DFT results

- a single Sn adatom at a close-packed step of V(110): r2SCAN+rVV10 (remark: this method missed its lab check on barriers; the search for paths was incomplete; the program warned about an electronic state) Ea for step descent by exchange (initial state at the upper step edge) 0.157 eV